[HSE] Ge, gold in an interstitial position (Au_{i}) (remark: the guest may have taken a host atom's site): d_min(Au–Ge), q = -1 = 2.34 Å